Zr<sub>2</sub>MnIr<sub>2</sub>NiAl<sub>2</sub> (#115)
functional: DFT-r2SCAN
cell length a: 4.388 angstrom
cell parameter along the c axis: 6.228 angstrom

BaMgGe (barium magnesium germanide) (#198), (110) face, 5.1 Å thick layer
functional: vdW-DF-C09
remark: doubtful: it includes the strain energy of another functional's geometry
surface formation energy: 0.8 J m⁻²